Simulation summary

We ran HSE06 (relaxed in HSE06) on H_i in amorphous InGaZnO4 generated with a cooling rate of 3 K/ps (EF at CBM, ½H2 as reference state, 168-atom structure no. 1) (remark: a learned potential made the glass; not checked against measurements; includes a lasting rearrangement of the glass) and found that its defect formation energy at the lowest-energy site (q = -1, OH beside two trapped electrons) is 0.21 eV.
We ran HSE06 hybrid DFT on H interstitial in amorphous In-Ga-Zn-O (In:Ga:Zn = 5:1:6) (EF at CBM, ½H2 as reference state, 162-atom structure no. 7) (remark: a learned potential made the glass; not checked against measurements) and found that its E_f at the most stable site (q = +1) is -1.27 eV and its ΔEf(q = -1) at the lowest-energy site, with q = -1 limited to the hydride is 0.78 eV.
When H interstitial in amorphous In-Ga-Zn-O (In:Ga:Zn = 5:1:3) (EF at CBM, ½H2 as reference state, 168-atom structure no. 6) is calculated with HSE06 (relaxed in HSE06) (remark: a learned potential made the glass; not checked against measurements), the E_f at the most stable site (q = +1) is -1.36 eV, the ΔEf(q = -1) at the lowest-energy site, with q = -1 limited to the hydride is 1.00 eV and the defect formation energy at the lowest-energy site (q = -1, OH beside two trapped electrons) is 0.30 eV.
When H interstitial in an amorphous In-Zn mixed oxide (In:Zn = 1:3 by moles of metal) (EF at CBM, ½H2 as reference state, 153-atom structure no. 3) is calculated with r2SCAN meta-GGA (remark: a learned potential made the glass; not checked against measurements), the E_f at the most stable site (q = +1) is -1.78 eV and the ΔEf(q = -1) at the lowest-energy site, with q = -1 limited to the hydride is 1.06 eV.
When oxygen vacancy in amorphous indium–gallium–zinc oxide (In:Ga:Zn atomic ratio 3:1:1) (EF at CBM, ½O2 as reference state, 168-atom structure no. 7) is calculated with r2SCAN meta-GGA (remark: a learned potential made the glass; not checked against measurements), the E_f at the most stable site (q = +2) is 1.58 eV and the E_f at the most stable site (q = 0) is 2.56 eV.
We ran r2SCAN meta-GGA on H interstitial in amorphous In-Ga-Zn-O (In:Ga:Zn = 1:3:2) (EF at CBM, ½H2 as reference state, 168-atom structure no. 2) (remark: a learned potential made the glass; not checked against measurements; the trap may ionise in a larger cell; includes a lasting rearrangement of the glass) and found that its defect formation energy at the lowest-energy site (q = -1, OH beside two trapped electrons) is 0.46 eV.
We ran DD-PBE0 on H interstitial in an amorphous Ga-Zn mixed oxide (Ga:Zn = 1:1 by moles of metal) (EF at CBM, ½H2 as reference state, 162-atom structure no. 2) (remark: a learned potential made the glass; not checked against measurements) and found that its ΔEf(q = -1) at the lowest-energy site, with q = -1 limited to the hydride is -0.77 eV.
We ran HISS on oxygen vacancy in amorphous mixed In–Zn oxide, metal ratio In:Zn = 5:1 (EF at CBM, ½O2 as reference state, 174-atom structure no. 3) (remark: a learned potential made the glass; not checked against measurements; corrected for the glass's own relaxation) and found that its E_f at the most stable site (q = +2) is 1.87 eV and its E_f at the most stable site (q = 0) is 2.50 eV.
We ran HISS on H interstitial in an amorphous Ga-Zn mixed oxide (Ga:Zn = 5:1 by moles of metal) (EF at CBM, ½H2 as reference state, 174-atom structure no. 7) (remark: a learned potential made the glass; not checked against measurements) and found that its E_f at the most stable site (q = +1) is 0.39 eV and its ΔEf(q = -1) at the lowest-energy site, with q = -1 limited to the hydride is 0.20 eV.
When oxygen vacancy in amorphous mixed In–Ga oxide, metal ratio In:Ga = 1:1 (EF at CBM, ½O2 as reference state, 180-atom structure no. 4) is calculated with HSE06 hybrid DFT (remark: a learned potential made the glass; not checked against measurements), the E_f at the most stable site (q = 0) is 2.04 eV.
We ran r2SCAN meta-GGA on interstitial H in amorphous In-Ga-Zn oxide (In:Ga:Zn = 3:2:1) (174-atom sample no. 7, Fermi level at the conduction band minimum, against ½H2) (remark: a learned potential made the glass; not checked against measurements) and found that its E_f at the most stable site (q = +1) is -1.40 eV, its ΔEf(q = -1) at the lowest-energy site, with q = -1 limited to the hydride is 1.16 eV and its defect formation energy at the lowest-energy site (q = -1, OH beside two trapped electrons) is 0.36 eV.
We ran DD-PBE0 on H interstitial in amorphous In-Ga-Zn-O (In:Ga:Zn = 2:1:3) (EF at CBM, ½H2 as reference state, 162-atom structure no. 5) (remark: a learned potential made the glass; not checked against measurements) and found that its E_f at the most stable site (q = +1) is -1.04 eV, its ΔEf(q = -1) at the lowest-energy site, with q = -1 limited to the hydride is 0.18 eV and its defect formation energy at the lowest-energy site (q = -1, OH beside two trapped electrons) is 0.03 eV.